We ran HSE06 on r2SCAN+rVV10 geometries on Ce-alloyed polar Pca2₁ Hf$_{0.5}$Zr$_{0.5}$O$_2$ with Ce on 6.25% of cation sites ((001) film at -1% biaxial strain, one quasi-random Hf15Zr15Ce2O64 cell) (remark: not checked against measurements) and found that its theoretical bandgap energy (counting any defect levels) is 4.1 eV.
When MoOBr* on the Si-terminated hexagonal MoSi$_2$(10$\bar{1}$1) surface is calculated with r2SCAN+rVV10//rev-vdW-DF2 (remark: the same calculation in rev-vdW-DF2 missed its lab check on binding energies), the ΔG$_{ads}$ (harmonic approximation, 200 °C, 10 Pa) is -3.89 eV, the ΔG$_{ads}$ (harmonic approximation, 300 °C, 10 Pa) is -3.58 eV and the ΔG$_{ads}$ (harmonic approximation, 400 °C, 10 Pa) is -3.28 eV.
We ran DFT (r2SCAN) on interstitial hydrogen in amorphous indium gallium zinc oxide (In:Ga:Zn = 2:3:1) (charge +1, as a hydroxyl whose O is bonded to Ga at 1.88 Å, In at 2.22 Å, with the next O 2.08 Å from H) (remark: a learned potential made the glass; this method's wavenumbers just missed their lab check) and found that its harmonic O–H stretch wavenumber is 3509 cm^-1, its O–H bond length is 0.978 angstrom and its Bader net charge on hydrogen is 0.59 e.
When substitutional N on the O site in amorphous In-Zn-O (In:Zn = 1:5) (at an O site originally bonded to Zn at 2.08 Å, Zn at 2.08 Å, In at 2.20 Å, In at 2.31 Å, Fermi level at the conduction band minimum, against ½N2 and ½O2) is calculated with DD-PBE0 (remark: a learned potential made the glass; not checked against measurements, and a related check on crystals missed; one site in one model), the energy required to form the defect in charge state +1 is 5.62 eV and the energy required to form the defect in charge state -1 is 3.53 eV.
We ran PBE0-D3(BJ)//ωB97X-D3(BJ) on fragmentation of the vapor-phase tetrahydrofuran adduct GeCl$_2$·THF on electron capture into a neutral chlorine atom and [GeCl·THF]⁻ (a cluster of weakly bound fragments) (thf: tetrahydrofuran) (remark: not checked against measurements) and found that its 0 K thermochemical limit for the reaction is 3.20 eV.
We ran vdW-DF2 on methanol on clean Ta(110) (coverage 0.81 per nm², reacted: split into CH3O (on Ta) and H (on Ta), 1 O-H bond opened) (remark: the same calculation in r2SCAN+rVV10 missed its lab check; other products may be lower) and found that its adsorption energy of the reacted state relative to the gas-phase molecule (negative if exothermic) is -3.02 eV.
When gaseous Fe(dmamp)3 (dmamp: 1-dimethylamino-2-methyl-2-propoxo) is calculated with PBE0-D3(BJ), the total dipole moment is 0.33 D, the highest occupied molecular orbital eigenvalue, ε$_{HOMO}$ is -5.92 eV, the theoretical E$_{gap}$ (HOMO-LUMO) is 4.69 eV, the zero point energy is 1577.6 kJ/mol, the S°_298 is 818 J/(mol K) and the harmonic frequency of the mode with the highest IR intensity is 3006 cm^-1.
We ran detailed balance with unit sticking on rev-vdW-DF2 on the ring species cyclo[CH$_2$CH$_2$CH$_2$CH$_2$CH$_2$] adsorbed on Si-terminated IrSi(011), axes ordered b < a < c (remark: this method missed its lab check on binding energies) and found that its log10(k$_{des}$/s⁻¹) at 200 °C is 11.1, its log10(k$_{des}$/s⁻¹) at 300 °C is 11.9 and its log10(k$_{des}$/s⁻¹) at 400 °C is 12.4.
When the gas-phase ion-pair formation e⁻ + GeF4 → GeF3⁺ + F⁻ + e⁻ is calculated with ωB97M-V//ωB97X-D3(BJ) (remark: not checked against measurements), the 0 K thermochemical limit for the reaction is 11.98 eV.
We ran PBE0-D3(BJ)/SMD//B3LYP-D4 on the aqueous cleavage of the Si-H bond of Si(SiH3)2F-H (a cluster model of silicon) by OH⁻ (3 further explicit waters, etchant at 1 mol/L, associative path) (remark: this method missed its lab check; in ωB97M-V/SMD it lies below a neighboring minimum, so is no barrier from that side) and found that its relative Gibbs free energy of TS1 (Si-O bond forming and 2 H transfers, 25 °C, separated reactants set to zero) is 32.3 kJ/mol.
We ran DFT (r2SCAN) on Mo at the Al position in ordered Ga$_{0.25}$Al$_{0.75}$P [P$\bar{4}$3m, no. 215] (an ordered alloy) and found that its d$_{NN}$(Mo–P) at q = +1 is 2.39 angstrom, its distance of the Mo atom from the lattice site, charge +1 is 0.01 angstrom, its d$_{NN}$(Mo–P) at q = -1 is 2.36 angstrom and its distance of the Mo atom from the lattice site, charge -1 is 0.00 angstrom.
We ran binary-encounter-Bethe (BEB) theory on Hartree-Fock orbitals with an ωB97M-V threshold on gaseous HfCl3(SMe) (name: trichloro(methanethiolato)hafnium) (remark: not checked against measurements; Hartree-Fock's electronic state may differ from DFT's) and found that its 70 eV total electron ionisation (EI) cross-section is 18.5 Å², its 100 eV total electron ionisation (EI) cross-section is 17.8 Å², its 200 eV total electron ionisation (EI) cross-section is 13.8 Å², its 500 eV total electron ionisation (EI) cross-section is 7.98 Å² and its 1000 eV total electron ionisation (EI) cross-section is 4.80 Å².
When AlHI$_2$ adsorbed on the Al-terminated Al$_3$Ti(110) surface is calculated with detailed balance with unit sticking on RPBE//rev-vdW-DF2 (remark: the same calculation in rev-vdW-DF2 missed its lab check on binding energies), the log10(k$_{des}$/s⁻¹) at 200 °C is 2.1, the log10(k$_{des}$/s⁻¹) at 300 °C is 4.8 and the log10(k$_{des}$/s⁻¹) at 400 °C is 6.6.
When the In_W defect 4.4 Å below the W(110) surface is calculated with r2SCAN+rVV10 on rescaled rev-vdW-DF2 geometries (remark: the same calculation in rev-vdW-DF2 missed its lab check on pure metals), the reaction energy of In-for-W substitution by InH$_3$ gas, with 3/2 H$_2$(g) and solid W as by-products is -0.18 eV.
When an unsupported 6-cation-layer ZrO$_2$ (001) slab cleaved from the antipolar Pbca phase (indexed on a 10.1 × 5.3 × 5.1 Å cell, at -3% biaxial strain, bare) is calculated with r2SCAN+rVV10 (remark: not checked against measurements), the effective coordination number in cation layer 1 from the surface, averaged over both faces is 5.1, the effective coordination number in cation layer 2 from the surface, averaged over both faces is 6.7 and the effective coordination number in cation layer 3 from the surface, averaged over both faces is 6.8.
We ran DFT-PBEsol on ScNiGe [Pnma, no. 62] (r2SCAN structure, axes b < a < c) and found that its ρλ along the a axis at constant λ is 18.9 ×10⁻¹⁶ Ω m², its ρλ along the b axis at constant λ is 10.5 ×10⁻¹⁶ Ω m², its (ρ₀λ)_c, constant mean free path is 29.5 ×10⁻¹⁶ Ω m² and its product of bulk resistivity and electron mean free path ρ$_{0λ}$ (constant λ, conductivity averaged over directions) is 16.5 ×10⁻¹⁶ Ω m².
We ran r2SCAN+rVV10 on the tetragonal polymorph of HfO$_2$ (P42/nmc) with cerium replacing 12.5% of the host cations (clamped to the polar phase's (111) plane at 0% biaxial strain, in its own lowest orientation, one quasi-random Hf28Ce4O64 cell) (remark: not checked against measurements; the tetragonal cell is distorted, and is tetragonal only on average) and found that its theoretical bandgap energy (counting any defect levels) is 2.3 eV.
We ran HSE06 ΔSCF on r2SCAN geometries on an interstitial W atom in zinc-blende Si$_{0.5}$Ge$_{0.5}$ (an ordered alloy, charge 0, atom: Ge with 4 Si at 2.38 to 2.45 Å and 1 W at 2.82 Å, 2.8 Å from the defect) (remark: such values missed their lab check; one k-point can split like atoms by about 0.3 eV) and found that its Ge 2p binding energy shift with respect to the pristine bulk is -0.05 eV.
We ran RPBE on rescaled rev-vdW-DF2 geometries on In in place of one Mo atom in the top plane of the Mo(110) surface (remark: the same calculation in rev-vdW-DF2 missed its lab check on pure metals) and found that its reaction energy of In-for-Mo substitution by InH$_3$ gas, with 3/2 H$_2$(g) and solid Mo as by-products is -2.74 eV and its segregation energy E$_{seg}$ with respect to the same type of site at a depth of 4.4 Å (negative if this site is favoured) is -2.13 eV.
When gaseous PtOBr⁺ (triplet, cation of: bromooxoplatinum) is calculated with ωB97M-V//ωB97X-D3(BJ) (remark: the singlet is spin-contaminated, so the true gap may differ much), the S–T gap E$_{singlet}$ − E$_{triplet}$ (without ZPVE) is 0.35 eV.
We ran rev-vdW-DF2 on the dissociation of adsorbed SiH$_3$CH$_3$ into adsorbed CH$_3$ and SiH$_3$ on the Si-terminated NiSi$_2$(111) surface (remark: not checked against measurements) and found that its reaction energy with each species adsorbed separately is -0.86 eV.
When an interstitial Rh atom in alpha-gallium(III) nitride (net spin 1 μB at charge 0 and 0 μB at charge -1, in a metastable form at charge 0) is calculated with DFT (r2SCAN), the total mass-weighted distortion ΔQ (0/-1) is 1.35 amu^½ Å and the largest single-atom relaxation between charge states 0 and -1 is 0.14 angstrom.
When Lu$_5$In$_3$ [P6$_3$/mcm, no. 193] (r2SCAN structure) is calculated with LAK + Boltzmann transport with a constant relaxation time (remark: the same calculation in r2SCAN missed its lab check on Hall coefficients for a constant mean free path; a lower, magnetic state may exist; a component's sign depends on the scattering that is assumed), the ordinary Hall coefficient for B ∥ a and ω$_{cτ}$ ≪ 1 at 295 K (R$_H$ < 0 for electrons) is -1.12 ×10⁻¹⁰ m³/C, the normal Hall coefficient at 295 K in a weak magnetic field parallel to c (negative for n-type conduction) is 3.98 ×10⁻¹⁰ m³/C and the direction-averaged initial slope dρ_H/dB of the ordinary Hall resistivity at 295 K (negative if electron-like) is 0.583 ×10⁻¹⁰ m³/C.
We ran scalar-relativistic ωB97M-V on an isolated pair of neutral He and Ir atoms (lowest electronic state found, head-on collision, by centre-of-mass energy) (remark: not checked against measurements; lacks spin-orbit coupling, which matters here) and found that its distance of closest approach at 1 eV is 1.571 angstrom, its distance of closest approach at 3 eV is 1.309 angstrom, its distance of closest approach at 10 eV is 1.092 angstrom, its distance of closest approach at 30 eV is 0.888 angstrom and its distance of closest approach at 100 eV is 0.662 angstrom.